Computed values

We ran r2SCAN+U+rVV10 on tetragonal Mn(BF₄)F [P4/n, #85] and found that its maximum atomic magnetic moment μ_max is 4.12 μB, its magnetisation μ_0M is 0.00 T and its min(E_non-FM) − E_FM is -11 meV per magnetic atom.

When monoclinic RbNaCoO₃ [C2/c, #15] is calculated with r2SCAN+U, the maximum atomic magnetic moment μ_max is 2.14 μB, the magnetisation μ_0M is 0.00 T and the min(E_non-FM) − E_FM is -21 meV per magnetic atom.

When tetragonal RbTcF₅ [P4/mmm, #123] is calculated with r2SCAN+rVV10, the maximum atomic magnetic moment μ_max is 1.66 μB, the magnetisation μ_0M is 0.00 T and the min(E_non-FM) − E_FM is -48 meV per magnetic atom.

We ran r2SCAN+U+rVV10 on orthorhombic CrSbO₄ [Cmmm, #65] and found that its maximum atomic magnetic moment μ_max is 2.44 μB, its magnetisation μ_0M is 0.00 T and its min(E_non-FM) − E_FM is -3 meV per magnetic atom.